Calculated properties

Formula; Functional; Shortest interatomic distance to Nb at the equilibrium adsorption site (lowest in energy) [Å]; Adsorption height at the most stable site, measured from the clean surface's topmost atom [Å]; net Bader charge at the lowest-energy adsorption site [e]; Adatom local spin magnetic moment, magnitude, by Hirshfeld analysis at the energetically most favourable site [μ_B]
a single Rh adatom on Nb(110); r²SCAN+rVV10; 2.44; 1.79; -0.93; 0.00